1. Sr2TaN3 (space group C2/c), Ta on Sr's site, site 8f at 0.23 0.12 0.42, in the growth that favours it most: r²SCAN with HSE06 band edges midgap formation energy 0.81 eV
2. CrAs2F (space group P-1): DFT-r2SCAN net magnetization 0.00 Bohr magnetons per atom
3. Ti2Fe2Ir2ZnAl (space group P-4m2): DFT-r2SCAN electric field gradient (EFG) V_zz at iridium nuclei 2.88 ×10²¹ V/m², electric field gradient asymmetry η at the iridium nucleus 0.58, Ir quadrupolar coupling magnitude 56.9 MHz, highest nuclear quadrupole resonance frequency of iridium 30.0 MHz
4. ordered Cd0.2Zn0.8Te (space group P3m1): r²SCAN+SOC intrinsic Seebeck coefficient along the a axis at 600 K -480 uV/K, intrinsic Seebeck coefficient along the a axis at 900 K -383 uV/K, undoped thermopower at 900 K with ∇T along c -726 uV/K
5. CoNi2InN (space group P4/mmm): r²SCAN+SOC magnetic anisotropy constant K -0.19 MJ/m³, magnetocrystalline anisotropy (MCA) -0.069 meV per magnetic atom
6. Ag2CdSnS4 (space group Pmn21): GW (G0W0 from r²SCAN) calculated lowest direct bandgap 1.63 eV, calculated E_gap with SO coupling 1.62 eV, calculated direct gap E_g,dir with spin-orbit coupling included 1.62 eV
7. GeSi2S6 (space group C2/c): r²SCAN+SOC intrinsic conductivity normalised by the relaxation time τ at 900 K 1.7e-05 ×10¹⁸ per Ω m s
8. AgNi(SO4)2 (space group P-1), 300 K: r²SCAN+U median phonon mean free path for heat conduction 4.6 nm, τ_median of heat-conducting phonons 2.6 ps
9. Ir3B2 (space group Fdd2): DFT-r2SCAN B quadrupolar coupling magnitude 0.300 MHz, highest nuclear quadrupole resonance frequency of boron 0.167 MHz
10. CsSb(PO4)2 (space group P-3), Ge on Sb's site, in the growth that favours it most: r²SCAN with HSE06 band edges (remark: further charges may be stable) midgap formation energy 0.40 eV
11. CsHgBr2F (space group P2_1/m): r²SCAN+rVV10 electric field gradient (EFG) V_zz at mercury nuclei -33.9 ×10²¹ V/m², electric field gradient asymmetry η at the mercury nucleus 0.70
12. MgZn2(AsO4)2 (space group P2_1/c), vanadium-on-Mg substitution: r²SCAN with HSE06 band edges (remark: further charges may be stable) (0/-2) defect level above the top of the valence band 4.58 eV, (0/-2) defect level below the bottom of the conduction band 0.31 eV
13. TlCrRuO6 (space group P312): r²SCAN+SOC Cr orbital moment for magnetization along [0 −0.12 1] -0.027 Bohr magnetons, Ru orbital moment for magnetization along [0 −0.12 1] -0.018 Bohr magnetons, O orbital moment for magnetization along [0 −0.12 1] 0.004 Bohr magnetons, Cr orbital moment for magnetization along [0 1 0.14] -0.019 Bohr magnetons, Ru orbital moment for magnetization along [0 1 0.14] -0.010 Bohr magnetons, O orbital moment for magnetization along [0 1 0.14] 0.004 Bohr magnetons
14. ZrTi2AuO (space group P4/mmm), 197Au nuclear gamma resonance (NGR) spectrum: DFT-r2SCAN electric field gradient asymmetry η at the gold nucleus 0.00
15. Fd-3m Si(100)/R-3 Ba2BiSbO6(01-12): r²SCAN+rVV10 with HSE06 band edges valence-band offset (film minus the substrate) 1.37 eV, conduction-band offset (film minus the substrate) -0.11 eV
16. cadmium carbodiimide (space group R-3m), Co_Cd, in equilibrium with the host's decomposition products: r²SCAN with HSE06 band edges midgap formation energy 0.82 eV
17. Li2O (space group Fm-3m), interstitial Cu, in the growth that favours it most: r²SCAN with HSE06 band edges (remark: further charges may be stable) midgap formation energy 4.24 eV
18. ScCrN2 (space group R-3m): DFT-r2SCAN Curie–Weiss temperature -542 K
19. lithiowodginite (LiTa3O8), W_Ta, 8f (0.24, 0.09, 0.75): r²SCAN with HSE06 band edges luminescence band width at 300 K for capture of a hole by the defect with charge 0 0.72 eV
20. K3LiNiO4 (space group C2/c): r²SCAN+SOC magnetic anisotropy constant K 0.59 MJ/m³, magnetocrystalline anisotropy (MCA) 0.50 meV per magnetic atom
21. Y2RuIrAl (space group Imm2): DFT-r2SCAN electric field gradient (EFG) V_zz at iridium nuclei -41.2 ×10²¹ V/m², electric field gradient asymmetry η at the iridium nucleus 0.45, Ir quadrupolar coupling magnitude 813 MHz, highest nuclear quadrupole resonance frequency of iridium 420 MHz
22. LaZr4Zn5 (space group P4/mmm): DFT-r2SCAN Curie–Weiss temperature 17 K
23. pyrophyllite dehydroxylate (Al2Si4O11), 300 K: r²SCAN+rVV10 lattice thermal conductivity 9.3 W/mK, lattice contribution to thermal conductivity in the isotopically pure limit 9.3 W/mK, κ_lat (grain size 100 nm) 7.7 W/mK, phonon thermal diffusivity 4.8 mm²/s, heat-capacity-weighted anharmonic linewidth (% of frequency) 1.6
24. CrCo4Al5 (space group P4/mmm): r²SCAN+SOC magnetic anisotropy constant K 0.0061 MJ/m³, magnetocrystalline anisotropy (MCA) 0.0009 meV per magnetic atom